DFT results

| Crystal | Symmetry | Theory | Magnetization M [Bohr magnetons per atom] |
|---|---|---|---|
| HfB (hafnium monoboride) | Cmcm | DFT-r2SCAN | 0.00 |
| CaP2O6 (calcium metaphosphate) | P1 | DFT-r2SCAN | 0.00 |
| Sr2Pd2In | C2/c | DFT-r2SCAN | 0.00 |
| NbOsSb | F-43m | DFT-r2SCAN | 0.00 |
| SnC2O4 | C2/c | r²SCAN+rVV10 | 0.00 |
| Ca10O(PO4)6 | P-6 | DFT-r2SCAN | 0.00 |
| Bi2SnO5 | Cmc21 | DFT-r2SCAN | 0.00 |
| TlBiGe2Se6 | P1 | r²SCAN+rVV10 | 0.00 |
| PdBe5 | F-43m | r²SCAN+rVV10 | 0.00 |
| Na2MgCdF6 | R3 | DFT-r2SCAN | 0.00 |
| Cs3YSb2O6 | P-3m1 | r²SCAN+rVV10 | 0.00 |
| HfTiMo | Imma | DFT-r2SCAN | 0.00 |
| Sr5Ga5Si3H2 | R3m | DFT-r2SCAN | 0.00 |
| Sr2Hg3Pb | P3m1 | DFT-r2SCAN | 0.00 |
| LaNi2ZnAl4 | Immm | DFT-PBEsol | 0.00 |
| Li3CoF5 | P21 | DFT-HSE06 | 0.00 |